In2Ga5AlN8 (Cm), +1.5% biaxial strain in the (100) plane by GFN1-xTB (tight binding) → volume 14.1 Å³/atom
monoclinic Hf$_{2}$GeTiO$_{8}$ (Pm) by MACE-MPA-0 (machine-learned potential) → volume 11.5 Å³/atom
tetragonal Ru$_{2}$Sr$_{3}$O$_{5}$Br$_{2}$ (I4/mmm) by MACE-MPA-0 (machine-learned potential) → volume 17.7 Å³/atom
tetragonal Al$_{4}$CuNiW$_{2}$ (P4/mmm), (001) biaxial strain, ε = +0.8% by PBEsol → volume 13.9 Å³/atom
Pb2ZrTaO6 (P4/mmm) by SevenNet-0 (machine-learned potential) → volume 14.3 Å³/atom
Cd7S2Se5 (Immm), Immm order with 43% unlike pairs by RPBE → volume 23.8 Å³/atom
rhombohedral PtCrK$_{4}$F$_{12}$ (R-3m) by PBE → volume 16.7 Å³/atom
trigonal MoWC (P3m1) by PET-OMat-S (machine-learned potential) → volume 12.6 Å³/atom
MoSeTe (R3m) by PBE+D3(BJ) → volume 21.8 Å³/atom
monoclinic Sn$_{4}$GeSi$_{7}$ (Cm) by LDA → volume 23.8 Å³/atom
CsSrWNbO6 (F-43m) by r2SCAN → volume 13.3 Å³/atom
trigonal Mo$_{2}$S$_{3}$Te (P3m1), (0001) biaxial strain, ε = -4.5% by r2SCAN+D3(BJ) → volume 18.1 Å³/atom
monoclinic Sn$_{2}$S$_{3}$Te (C2), at 0.5 GPa by r2SCAN → volume 31.0 Å³/atom
tetragonal TiSnBa$_{2}$O$_{6}$ (P4/mmm), at 16 GPa by PET-MAD-S 1.6 (machine-learned potential) → volume 12.4 Å³/atom
tetragonal CdRbSb (P4/nmm) by rSCAN → volume 34.7 Å³/atom
LaMnRuSi2 (I-4m2), +3% uniaxial strain along [100] by PBEsol → volume 17.3 Å³/atom